DFT results

Q: What does DFT (LDA) give for As on the Se site (site 3 of 4) in ordered In$_{0.125}$Ga$_{0.875}$Se$_{0.5}$S$_{0.5}$ (space group Pm) (1/8 substitution)?
A: The calculated widest gap near the Fermi level is 0.672 eV and the calculated gap between filled and empty levels is 0.000 eV.

Task: estimate the r²SCAN+rVV10 result for ordered V$_{2}$Mo$_{0.25}$W$_{0.75}$Ni (space group I4/mmm) (remark: doubtful: the cell and its end members may not have kept one structure).
Answer: energy of mixing from V2MoNi and V2WNi in the P4/mmm structure 0.116 meV/atom